DFT results

a free-standing (010) film of 6 cation layers cut from polar orthorhombic (Pca21) Hf0.5Zr0.5O2, polar axis c, Hf and Zr in alternate planes, at -3% biaxial strain, bare / one-shot HSE06 on r2SCAN+rVV10 orbitals and geometries (remark: this method missed its lab check; the k-mesh can miss a band edge) / ionisation energy (from the bulk band edge, mean of both faces): 8.71 eV
free-standing (001) slab of polar orthorhombic (Pca21) ZrO₂ with 6 cation layers, 27 Å² surface cell, each face with 1 O replaced at 2 F per O, polar along [001], faces identified by polarization as cut / HSE06 on r2SCAN+rVV10 geometries (remark: not checked against measurements; the film left that phase as it relaxed, and what it became depends on the search; the k-mesh can miss a band edge) / ionisation energy (polarization's positive face): 8.91 eV / ionisation energy (polarization's negative face): 8.91 eV / electron affinity (polarization's positive face): 3.58 eV / electron affinity (polarization's negative face): 3.58 eV / calculated band gap (counting any surface states): 5.33 eV
free-standing (111) slab of polar orthorhombic (Pca21) HfO₂ with 5 cation layers, clean slab at +3% equibiaxial strain, polar axis along [001] / r2SCAN+rVV10 (remark: not checked against measurements; the k-mesh can miss a band edge) / ionisation energy (polarization's positive face): 6.15 eV / ionisation energy (polarization's negative face): 6.96 eV / electron affinity (polarization's positive face): 2.46 eV / electron affinity (polarization's negative face): 3.27 eV / calculated band gap (counting any surface states): 3.69 eV